With HSE06, we obtain for orthorhombic Cr$_2$Se$_2$IBr in Pmm2 a calculated band gap E$_g$ of 0.96 eV. With HSE06, we obtain for InVO4 in Cmcm a calculated band gap E$_g$ of 4.71 eV. With HSE06 with spin-orbit coupling, we obtain for ThTaN3 in Pnma a calculated band gap E$_g$ of 1.44 eV. When Al2O8P2 (phase not stated) is measured, the optical gap is 8.1 eV. Calculations on orthorhombic Al$_2$O$_8$P$_2$ in Imm2 with DD-r2SCANH yield a calculated band gap E$_g$ of 10.33 eV. Calculations on hexagonal PdHfGe in P$\bar{6}$2m with r2SCAN yield a calculated band gap E$_g$ of 0.00 eV. With r2SCAN+rVV10, we obtain for triclinic NbTiAgO$_5$ in P$\bar{1}$ a calculated band gap E$_g$ of 1.96 eV. With HSE06, we obtain for tetragonal TiZnN$_2$ in P$\bar{4}$m2 a calculated band gap E$_g$ of 2.68 eV. With r2SCAN+rVV10, we obtain for orthorhombic ScAuPbO$_5$ in P2$_1$2$_1$2$_1$ (NM calculation) a calculated band gap E$_g$ of 1.60 eV. With PBEsol, we obtain for Hf3VRu8Ge4 in Pm-3m a calculated band gap E$_g$ of 0.00 eV. Calculations on Hf3V2O8 in P2/c with HSE06 yield a calculated band gap E$_g$ of 2.68 eV. Calculations on triclinic SnZrGe in P$\bar{1}$ with r2SCAN yield a calculated band gap E$_g$ of 0.00 eV. Calculations on trigonal CdAgTeI in P3m1 with r2SCAN+rVV10 yield a calculated band gap E$_g$ of 1.44 eV. With r2SCAN+rVV10, we obtain for Ta2SbO7 in P21 a calculated band gap E$_g$ of 2.85 eV. Experiment gives Al2Pt (Fm-3m) a band gap of 0 eV (a metal, no gap). Calculations on fluorite-type Al$_2$Pt in Fm$\bar{3}$m with r2SCAN yield a calculated band gap E$_g$ of 0.00 eV. Calculations on rhombohedral OsMgBiBaO$_6$ in R3 with HSE06 yield a calculated band gap E$_g$ of 2.10 eV. Calculations on orthorhombic TiZn$_4$O$_5$ in Pmn2$_1$ with r2SCAN+U yield a calculated band gap E$_g$ of 0.14 eV. With r2SCAN+U, we obtain for Li2FeO3 in Cmc21 a calculated band gap E$_g$ of 0.83 eV. With HSE06, we obtain for monoclinic HgCuO$_2$ in C2/m a calculated band gap E$_g$ of 2.49 eV. With r2SCAN, we obtain for monoclinic Ta$_2$SnO$_6$ in C2/c a calculated band gap E$_g$ of 2.45 eV. Calculations on monoclinic Na$_{21}$CaZr$_{12}$O$_{37}$N in Cm (start: r²SCAN) with GW (G0W0 from r2SCAN) yield a calculated band gap E$_g$ of 5.53 eV. With r2SCAN+rVV10, we obtain for tetragonal Sn$_2$InSb in I$\bar{4}$2d a calculated band gap E$_g$ of 0.00 eV. With r2SCAN+rVV10, we obtain for orthorhombic BiNi$_2$Mg in Amm2 a calculated band gap E$_g$ of 0.00 eV. With GW (G0W0 from r2SCAN), we obtain for tetragonal RbSiNH$_4$F$_{14}$ in I$\bar{4}$ a calculated band gap E$_g$ of 10.40 eV. Calculations on tetragonal SnRuFeMn in I$\bar{4}$m2 with r2SCAN yield a calculated band gap E$_g$ of 0.00 eV. Calculations on η-Sn$_4$Au in Ccce (NM calculation) with r2SCAN yield a calculated band gap E$_g$ of 0.00 eV. Calculations on LiSrCuGeSe4 in I-4 with DD-r2SCANH with spin-orbit coupling yield a calculated band gap E$_g$ of 1.75 eV. With r2SCAN+rVV10, we obtain for monoclinic Al$_2$BeGe$_2$As$_4$ in C2 a calculated band gap E$_g$ of 0.74 eV. Calculations on Y2Zn2TaN5 in P1 with r2SCAN yield a calculated band gap E$_g$ of 1.22 eV. With r2SCAN, we obtain for NiCuSi2 in P-42m a calculated band gap E$_g$ of 0.00 eV. With r2SCAN, we obtain for orthorhombic Ga$_6$RuMn in Cmmm a calculated band gap E$_g$ of 0.45 eV. Experimentally, SiO2 (amorphous) has a band gap of 8.9 eV (approximate). With r2SCAN, we obtain for α-PbO2-type SiO$_2$ a calculated band gap E$_g$ of 6.75 eV. Calculations on tetragonal BiB$_2$Se$_6$ in P4$_2$/mnm with r2SCAN+rVV10 yield a calculated band gap E$_g$ of 0.00 eV.